non-crystalline Al$_3$O$_3$N, reaction Al-O + NH3 → Al-NH2 + H-O of one molecule with one Al-O bond, at one 1.86 Å bond picked as typical, with the attacked Al bonded to 5 O and 1 N, and the leaving O to 3 Al at angles of 129° and 140° to the bond
functional: transition-state theory on r2SCAN+rVV10
remark: not checked against measurements; a learned potential made the glass; other bonds change too; the search is unsure in glasses with a metal; rough, as the saddle's unstable mode wasn't resolved; includes a lasting rearrangement of the glass; no tunnelling or back reaction
log10 of the number of reactions per bond per second at 400 °C when equilibrated with the gas at 1 bar: -22.7
log10 of the number of reactions per bond per second at 900 °C when equilibrated with the gas at 1 bar: -11.4